Q: What does r²SCAN give for GaN (wurtzite), Be content 12.5% and Sn content 12.5% of cation sites (zero stress, one Ga36Be6Sn6N48 special quasirandom structure (SQS)) (remark: not checked against measurements)?
A: The unit-cell parameter a is 3.185 angstrom and the c-axis length is 5.171 angstrom.

Task: estimate the RPBE on rescaled r2SCAN geometries result for one fluorine atom introduced into the amorphous TaN structure (in one cell, at the most stable site, with nearby atoms Ta 2.16, Ta 2.25, Ta 2.39, N 2.44, N 2.47 Å away, without zero-point energy) (remark: not checked against measurements; a learned potential made the glass).
Answer: dissolution energy per atom from gaseous F2 at the most stable site -2.90 eV

Q: What does HSE06 give for a water interstitial (H2O or 2 OH) in amorphous In-Ga-Zn oxide of atomic ratio In:Ga:Zn = 2:3:1 (at a site beside a void where it rests at charge 0 as two hydroxyls, with O bonded to Zn at 2.03 Å, In at 2.17 Å, In at 2.49 Å, and O bonded to Zn at 2.00 Å, In at 2.18 Å, In at 2.29 Å) (remark: a learned potential made the glass; not checked against measurements, and a related check on crystals missed; one site in one model)?
A: The reaction energy for dissociation of the molecule into two hydroxyls is -0.73 eV.

Task: estimate the HSE06 result for H interstitial in amorphous In-Ga-Zn-O (In:Ga:Zn = 1:3:2) (number of atoms: 168, sample index: 1, Fermi level: CBM, reference: ½H2) (remark: a learned potential made the glass; not checked against measurements).
Answer: lowest defect formation energy over all sites, charge state +1 -0.77 eV and formation energy E_f at the most favorable site for charge -1, with the -1 state restricted to the hydride 0.40 eV

Q: What does RPBE on r2SCAN geometries give for Al on the Hf site in hafnium nitride [No. 225] (remark: not checked against measurements)?
A: The dissolution energy of Al with elemental bulk Al and Hf as reference states is 1.99 eV.

Task: estimate the HISS + transition-state theory with a kT/h prefactor result for an O vacancy near the interface of amorphous HfO2 on amorphous In3GaZn2O8 (2.8 Å into the amorphous In3GaZn2O8 from interface 2, total charge +1, reaction: H in the O vacancy → the vacancy + H on a nearby anion) (remark: one path at one site in one model; the reactants have a lower arrangement; not checked against measurements).
Answer: log10(k_forward [s⁻¹]), ZPE included, at 125 °C -4.6 and log10(k_forward [s⁻¹]), ZPE included, at 400 °C 2.8

Q: What does rev-vdW-DF2 on r2SCAN+rVV10 geometries give for Ni adatom on free-standing graphene with a H-passivated six-atom pore (one ring missing), one H on each of the 6 rim atoms (remark: the same calculation in r2SCAN+rVV10 missed its lab check)?
A: The binding energy at the most stable site, relative to the free atom (positive = bound) is 1.79 eV, the transition-state energy relative to the isolated atom, for passage through the sheet is -0.92 eV, the relative energy of the deepest site (zero: adatom on pristine sheet) is -0.28 eV and the energy difference between the penetration transition state and an adatom on the pristine sheet, positive if the transition state is higher is 0.59 eV.

Task: estimate the LAK on r2SCAN geometries result for a Ga atom (neighbours O at 1.84, 1.86 and 1.90 Å; nearest metal Zn at 2.68 Å; 3.86 Å from the defect) with the most spin in its sphere at an O vacancy holding one H (charge 0; as H on metal; the missing O was bonded to 1 Ga and 3 Zn; nearest metals Ga at 1.8 Å, Zn at 2.0 Å, Zn at 2.0 Å, Zn at 2.6 Å and In at 3.3 Å) in amorphous In-Ga-Zn oxide (In:Ga:Zn = 1:3:6) (remark: a learned potential made the glass; this form is never the stable one in HSE06).
Answer: s-orbital spin population in the atom's PAW sphere 0.117 electrons, p-electron spin moment of the atom within its PAW sphere 0.113 electrons and local d spin magnetization in the PAW sphere 0.007 electrons

Task: estimate the HISS result for an interstitial W atom in 4H-silicon carbide (net spin moment: 1 μB for charge +3, 0 μB for charge +2) (remark: such values missed their lab check).
Answer: lattice relaxation energy in charge state +3, starting from the relaxed structure of charge state +2 0.42 eV, S_HR in charge state +3, from the geometry of charge state +2 12, effective phonon energy ħΩ in charge state +3, along the +3/+2 configuration coordinate 29 meV, lattice relaxation energy in charge state +2, starting from the relaxed structure of charge state +3 0.46 eV, S_HR in charge state +2, from the geometry of charge state +3 13 and effective phonon energy ħΩ in charge state +2, along the +3/+2 configuration coordinate 30 meV

Task: estimate the harmonic transition-state theory on optB88-vdW//rev-vdW-DF2 result for the decomposition of the OH adsorbate to H and O adatoms on ruthenium (0001) (remark: the same calculation in rev-vdW-DF2 missed its lab check on barriers).
Answer: log10 of the forward rate constant in s⁻¹ at 200 °C 4.3, log10 of the forward rate constant in s⁻¹ at 300 °C 5.8, log10 of the forward rate constant in s⁻¹ at 400 °C 6.8 and log10 of the reverse rate coefficient in s⁻¹ per surface site at 300 °C, for unit coverages of the reacting species -0.7

Q: What does rev-vdW-DF2 give for an adsorbate layer of CO on Al3Ti(110) with Al termination (lateral cell area: 1.4 nm²) (remark: the surface itself rearranges; at best metastable in rev-vdW-DF2)?
A: The φ (coverage 10.7 nm⁻²) is 5.03 eV, the φ (coverage 12.9 nm⁻²) is 4.82 eV and the Bader net charge per adsorbed species (mean) at 12.9/nm² is -1.07 e.

Task: estimate the r2SCAN+rVV10 with PBEsol's Born charges and ε∞ result for perovskite CaTiO3:Ge (1 Ge_Ti per 8 f.u.) (sp. gr. P-1, zero-stress lattice held fixed, one domain at 0 K, pseudocubic a, b, c from shortest to longest) (remark: this method missed its lab check; functionals disagree over twofold along one direction; r2SCAN+rVV10 overestimates undoped CaTiO3's permittivity).
Answer: directionally averaged static relative permittivity ε_r 197, static relative permittivity along the a axis 155, zero-frequency dielectric constant for E ∥ b 211 and c-axis static dielectric constant 224

Q: What does RPBE on rescaled r2SCAN geometries give for a freestanding nanowire (growth direction [100], diameter 1.24 nm) of tantalum arsenide [No. 109] (24 atoms per unit cell, composition Ta12As12) (remark: this method missed its lab check on elements' work functions; partly reconstructed from the ideal cut)?
A: The Φ is 4.14 eV.

Q: What does ωB97M-V/SMD//B3LYP-D4 with 12 explicit outer waters give for the aqueous [In(HCO3)(OH)(H2O)4]⁺ ion (octahedral, singlet, ligand bound by 1 O, protonated at O; ligand, in any protonation state: carbonate)?
A: The total outer-water charge (IAO) is 0.39 e.

Task: estimate the HISS result for C on the O site in monoclinic gallium(III) oxide (oxygen site having 3 gallium neighbours, mean distance 1.87 Å, excess of spin-up over spin-down worth 0 μB at charge 0 and 1 μB at charge -1) (remark: such values missed their lab check).
Answer: lattice relaxation energy in charge state 0, starting from the relaxed structure of charge state -1 1.73 eV

Q: What does r2SCAN on r2SCAN+rVV10 geometries give for an O atom (bonded to Ru, and to Hf of the surface) of intact adsorbed RuO4 on F-terminated m-HfO2(-111) (18.3 F nm⁻²) (at a coverage of 0.76/nm²) (remark: the surface is metastable, as it has a lower form; a bond of the surface opens; less sure, as electrons probably drifted into a level that the hole pulls down)?
A: The Bader atomic charge q(O) in the core-hole final state, hole charge counted is -0.50 e and the number of electrons gained by the adsorbate on core-hole formation from Bader analysis, which overestimates the charge transfer is 0.17.